Computed values

compound & space group & case & method & result \\
\hline
Cu$_{4}$AgTi$_{3}$ & No. 25 & - & r2SCAN+SOC & electronic density of states near the Fermi level (within about 0.4 eV) 0.758 states/eV per atom \\
MoTaS$_{3}$Se & No. 1 & - & rVV10 & electronic density of states near the Fermi level (within about 0.4 eV) 0.530 states/eV per atom \\
dizirconium silicide (Zr$_{2}$Si) & No. 140 & Rh$_{\mathrm{Zr}}$ defect, substituted fraction x = 1/16 & r2SCAN+SOC & electronic density of states near the Fermi level (within about 0.4 eV) 0.575 states/eV per atom \\
Fe4Co7Pt3 & P4mm & Ag substituting for Fe (site 1 of 4), 25% Ag & GGA-PBEsol & electronic density of states near the Fermi level (within about 0.4 eV) 1.001 states/eV per atom; electron spin polarization in an energy window around E$_{F}$ -56.74 %; total spin magnetic moment of the cell 21.52 Bohr magnetons; highest spin moment of any atom 2.712 Bohr magnetons \\